DFT results

HSE06 on r²SCAN geometries run on amorphous 2:3:1 indium-gallium-zinc oxide, Ga atom (bonded to 5 O at 1.83 to 1.99 Å), quenched, defect-free, sample ID 5 (remark: such values missed their lab check; a learned potential made the glass) finished: quadrupole coupling C_Q of ⁷¹Ga = 24.1 MHz
r²SCAN run on amorphous 3:2:1 indium-gallium-zinc oxide, Ga atom (bonded to 4 O; to 5 O without the defect; 2.15 Å from the defect) at an O vacancy (charge 0; the missing O was bonded to 1 In and 2 Ga; nearest metals Ga at 1.5 Å, In at 1.9 Å, Ga at 2.2 Å, Ga at 3.4 Å and Ga at 3.5 Å) (remark: such values missed their lab check; a learned potential made the glass) finished: quadrupole coupling C_Q of ⁷¹Ga = -10.8 MHz, field-gradient asymmetry η = 0.26
LAK on r²SCAN geometries run on amorphous 1:2:1 indium-gallium-zinc oxide, Ga atom (bonded to 4 O; 2.69 Å from the defect) at an O vacancy (charge +2; the missing O was bonded to 2 Ga and 1 Zn; nearest metals Ga at 2.5 Å, Zn at 2.7 Å, Ga at 2.7 Å, Ga at 2.9 Å and Ga at 3.1 Å) (remark: such values missed their lab check; a learned potential made the glass) finished: quadrupole coupling C_Q of ⁷¹Ga = 27.8 MHz
LAK on r²SCAN geometries run on Ga2O3 in the amorphous phase, Ga atom (bonded to 4 O; 3.31 Å from the defect) at an O vacancy (charge +2; the missing O was bonded to 3 Ga; nearest metals Ga at 2.3 Å, Ga at 2.3 Å, Ga at 2.5 Å, Ga at 3.1 Å and Ga at 3.1 Å) (remark: such values missed their lab check; a learned potential made the glass) finished: quadrupole coupling C_Q of ⁷¹Ga = 29.1 MHz
r²SCAN run on amorphous In-Ga-O with In:Ga = 1:5, Ga atom (bonded to 5 O; 2.19 Å from the defect) at an O vacancy holding one H (charge -1; as H on metal; the missing O was bonded to 3 Ga; nearest metals Ga at 1.7 Å, Ga at 1.8 Å, Ga at 2.2 Å, In at 3.2 Å and Ga at 3.4 Å) (remark: such values missed their lab check; a learned potential made the glass; metals trap two of the electrons, and in HSE06 such forms are almost never as stable as charge +1; the sign means little, as η is near 1) finished: quadrupole coupling C_Q of ⁷¹Ga = -10.3 MHz, field-gradient asymmetry η = 0.94
r²SCAN run on amorphous Ga-Zn-O with Ga:Zn = 2:1, Ga atom (bonded to 5 O at 1.84 to 2.24 Å), quenched, defect-free, sample ID 5 (remark: such values missed their lab check; a learned potential made the glass) finished: quadrupole coupling C_Q of ⁷¹Ga = 18.8 MHz, field-gradient asymmetry η = 0.26
r²SCAN run on amorphous 1:4:1 indium-gallium-zinc oxide, Ga atom (with a share of the trapped electrons; neighbours O at 1.84, 1.92 and 2.01 Å; nearest metal In at 2.61 Å; 2.63 Å from the defect) at interstitial H (charge -1; as a hydroxyl; nearest metals Ga at 2.5 Å, Ga at 2.6 Å, In at 2.8 Å, Ga at 2.8 Å and Ga at 3.6 Å) (remark: such values missed their lab check; a learned potential made the glass; metals trap two of the electrons, and in HSE06 such forms are almost never as stable as charge +1) finished: quadrupole coupling C_Q of ⁷¹Ga = -23.7 MHz, field-gradient asymmetry η = 0.70
r²SCAN run on amorphous Ga-Zn-O with Ga:Zn = 5:1, Ga atom (bonded to 4 O; 3.03 Å from the defect) at interstitial H (charge -1; as a hydroxyl; nearest metals Ga at 2.4 Å, Ga at 2.6 Å, Zn at 2.7 Å, Ga at 3.0 Å and Ga at 3.2 Å) (remark: such values missed their lab check; a learned potential made the glass; metals trap two of the electrons; includes a lasting rearrangement of the glass) finished: quadrupole coupling C_Q of ⁷¹Ga = -22.4 MHz, field-gradient asymmetry η = 0.46
r²SCAN run on amorphous In-Ga oxide (In:Ga = 2:1), Ga atom (bonded to 5 O at 1.85 to 2.26 Å), defect-free, quenched sample 5 (remark: such values missed their lab check; a learned potential made the glass) finished: quadrupole coupling C_Q of ⁷¹Ga = 14.8 MHz, field-gradient asymmetry η = 0.45
r²SCAN run on amorphous In-Ga-O with In:Ga = 1:2, Ga atom (bonded to 5 O at 1.82 to 2.12 Å), quenched, defect-free, sample ID 4 (remark: such values missed their lab check; a learned potential made the glass) finished: quadrupole coupling C_Q of ⁷¹Ga = 15.2 MHz, field-gradient asymmetry η = 0.02
r²SCAN run on amorphous In-Ga-O with In:Ga = 1:1, Ga atom (bonded to 5 O; 3.17 Å from the defect) at interstitial H (charge -1; as H on metal; nearest metals Ga at 1.5 Å, In at 2.3 Å, Ga at 3.2 Å, In at 3.3 Å and Ga at 3.3 Å) (remark: such values missed their lab check; a learned potential made the glass; usually not the lowest form at this charge) finished: quadrupole coupling C_Q of ⁷¹Ga = -19.1 MHz, field-gradient asymmetry η = 0.24
LAK on r²SCAN geometries run on amorphous InGaZnO4 of low density (5.24 g/cm³), Ga atom (bonded to 4 O; 3.46 Å from the defect) at an O vacancy with one H 3.9 Å away (charge -1; as H on metal; the missing O was bonded to 2 In and 1 Ga; the metals nearest to the vacant site are In at 1.6 Å, In at 2.0 Å, In at 2.9 Å, In at 3.5 Å and Ga at 3.5 Å) (remark: such values missed their lab check; a learned potential made the glass; metals trap two of the electrons, and in HSE06 such forms are almost never as stable as charge +1) finished: quadrupole coupling C_Q of ⁷¹Ga = 16.1 MHz